Crystal & Case & Functional & Remark & Isotropic hyperfine parameter a for zirconium-91 [MHz] \\
\hline
baddeleyite (zirconium oxide) & F_O–Ca_Zr complex, charge 0, spin 1/2, on the O site with 3 Zr at a mean 2.09 Å, about C1 symmetry, nucleus: Zr with 7 O at 2.05 to 2.30 Å, 4.03 Å from the atom with the most spin & PBEsol on HSE06 geometries & this charge is never the stable one; the isotropic part is numerically unsure by about 3 MHz; the isotropic part lacks core polarization & -5.39 \\